Calculated properties

When RhF on AlF/Rh(111) at a precoverage of 9.9 AlF/nm² (slab cell with a surface area of 1.01 nm²) is calculated with rev-vdW-DF2 (remark: the layer rearranges into a higher form than its reference, and a lower one may exist; an adsorbed state may be short-lived), the d_min(Rh_ads-Rh_surf) is 2.72 Å and the Rh–F bond length in the adsorbate is 1.96 Å.